Computed values

| Compound | Symmetry | Functional | Remark | Result |
|---|---|---|---|---|
| Ti2Te3Se | P-3m1 | r²SCAN+rVV10 | - | first-neighbor distance r(Ti–Se) 2.57 angstrom; first-neighbor distance r(Ti–Te) 2.76 angstrom |
| intermetallic WMn3Pd12 | P4/mmm | r2SCAN | - | bulk resistivity times mean free path along the axis where the product is largest 26.9 ×10⁻¹⁶ Ω m²; spin polarisation of the current -13 % |
| ZrTl2I2Br4 | C2/m | r²SCAN+rVV10 | - | effective mass of conduction electrons along a direction inclined 2° to the reciprocal lattice vector a* 1.1 m₀; b-axis electron effective mass 2.3 m₀; effective mass m_n* for electrons 2° away from the c axis 2.5 m₀ |
| BaCaZr2O6 (barium calcium zirconium oxide) | Imm2 | r2SCAN | - | Ba-site V_zz -9.25 ×10²¹ V/m²; quadrupole asymmetry parameter for barium 0.43; unsigned quadrupole coupling constant (QCC) of Ba 52.8 MHz; max. NQR freq. (Ba) 27.2 MHz; Ca-site V_zz -1.11 ×10²¹ V/m²; quadrupole asymmetry parameter for calcium 0.23 |
| Ba2SrB2O6 | C2/m | HSE06 | - | calculated VBM–CBM gap 5.3 eV |
| Co2GeTa4Se12 | C2/m | r²SCAN+rVV10 | - | cell volume per atom 22 Å^3/atom |
| intermetallic Ba3AgAu2 | Cmmm | r2SCAN | metallic, and in good metals electrons carry most of the heat | Pugh's ratio B/G 2.41; P-wave velocity V_P 2.55 km/s; transverse sound velocity 1.32 km/s; average speed of sound 1.48 km/s; T_Debye 138 K; κ_min 0.29 W/(m·K) |
| Rh2Pt9Au | P4/mmm | r2SCAN | - | first-neighbor distance r(Rh–Pt) 2.75 angstrom; d_NN(Pt–Pt) 2.76 angstrom; first-neighbor distance r(Pt–Au) 2.78 angstrom |
| intermetallic Co2NiIr | I-4m2 | r2SCAN | - | ħω_p (intraband, unscreened) 5.69 eV; minimum principal-axis bare plasma energy ħω_p,min 5.51 eV; −Re(ε)/Im(ε) at a wavelength of 633 nm 0.24; percentage of solar radiation absorbed by an opaque slab 32 %; daylight transmission at 10 nm thickness 14 %; width of the energy range where the principal components of Re ε differ in sign 0.00 eV |
| BaPt2Sb2 | C2/m | r2SCAN | - | real part ε_1 of the complex permittivity for 633 nm light -2.3; imaginary part of the dielectric constant at a wavelength of 633 nm 11 |
| La2ScIr3Ge4 | P-4m2 | r2SCAN | - | first-neighbor distance r(Ir–Ge) 2.48 angstrom; first-neighbor distance r(Sc–Ge) 2.69 angstrom; first-neighbor distance r(La–Ge) 3.27 angstrom |
| AuLaAsF | P4/nmm | r2SCAN | - | 5d-projected electron count per La site in the occupied bands 1.6; occupied La 5d band centre relative to E_F -4.24 eV; 4f-projected electron count per La site in the occupied bands 0.2; occupied La 4f band centre relative to E_F -3.00 eV; 5d-projected electron count per Au site in the occupied bands 9.7; occupied Au 5d band centre relative to E_F -4.86 eV |